Calculated properties

[RPBE] Rh3Ge2Si (space group P1): RPBE adsorption energy difference E_ads(H) − E_ads(O) = -0.35 eV
[r2SCAN+U] ErMoF₆ (erbium molybdenum fluoride) (space group No. 225): bulk modulus B_0 = 94 GPa
[r²SCAN] V₃MoO₆ (vanadium molybdenum oxide) (space group No. 155) (remark: the magnetic order is undecided): net magnetization = 0.40 μB/atom
[r²SCAN] Rh6CdSi3As (space group P-6m2): bulk modulus B_0 = 209 GPa
[r²SCAN] (131)-oriented intermetallic FePt₅ surface (space group No. 65): surface energy per unit area = 1.76 J/m2
[r²SCAN] (010)-oriented CrB-type YSi surface (space group No. 63): surface energy per unit area = 1.09 J/m2
[r²SCAN] Ta2Rh5Ge (space group P4/mmm): mean energy for a set of vacant lattice sites = 1.21 eV
[HSE06 with spin-orbit coupling where it matters, at 300 K] Mg₂GeSiN₄ (space group No. 7): electron density-of-states effective mass (HSE06) = 0.31 m_e
[BEEF-vdW] MgVSi₂O₆ (space group No. 15), helium interstitial (remark: in a cell of 20 atoms): interstitial helium binding energy = -0.90 eV, relaxation volume of one He interstitial = 5.4 Å^3
[HSE06] Dy₂MgTiO₆ (dysprosium magnesium titanium oxide) (space group No. 14) (remark: 4f levels left out): computed direct band gap = 5.14 eV
[r2SCAN+rVV10] CdSbO₂F (space group No. 11): average volume per atom = 15.2 Å³ per atom
[RPBE] Mo₃Si₄ (molybdenum silicide) (space group No. 139), (001)-oriented surface, slab: large: ΔE_O (RPBE) = -0.23 eV